Computed values

r²SCAN predicts that TaPdAl [P-62c] has an enthalpy of formation of -0.39 eV per atom.
HSE06 gives PbBrCl [Pnma] a calculated energy gap of 4.35 eV.
a learned potential, which relaxed it where DFT didn't predicts that Sb2S3 [P21/m] has a MLIP-optimized volume of 25.02 Å³/atom, a formation energy (MLIP relaxation, no DFT) of -0.288 eV per atom and a ΔE_hull from MLFF-only structural relaxation of 26 meV per atom.
r²SCAN gives orthorhombic K4P4SiTi [I222, orthorhombic] a net spin moment of 0.00 μB/atom.
PBE gives CaYAlO4 [I4mm] an enthalpy of formation of -3.17 eV per atom.
PBE predicts that orthorhombic Au4Se3Tl2 [Pmmn, orthorhombic] has an enthalpy of formation of -0.25 eV per atom.
r²SCAN gives TlGaSe2 [I4/mcm] a net spin moment of 0.00 μB/atom.
r2SCAN+rVV10 gives tetragonal Li2Mn2OSe2 [I4/mmm, tetragonal] a ρ_calc of 4.32 g/cc and an atomization energy per atom of 3.99 eV per atom.
r2SCANh gives triclinic BeH7LaMg [P1, triclinic] a volume per atom of 10.2 Å³/atom.
r2SCAN+U, with Eu²⁺ and U = 5 eV predicts that hexagonal AsEuRh [P63/mmc, hexagonal] has a r2SCAN+U bandgap with 4f electrons treated as valence of 0.00 eV.
r2SCAN+rVV10 predicts that Co4Mn5S8Cl2 [P-4m2] has a net spin moment of 0.00 μB/atom.
r²SCAN gives tetragonal CCoGd [P42/mmc, tetragonal] a ρ_calc of 8.06 g/cc, an energy relative to competing phases of -11 meV per atom, an atomization energy per atom of 5.74 eV per atom and a D(E_F) of 0.49 per eV per atom.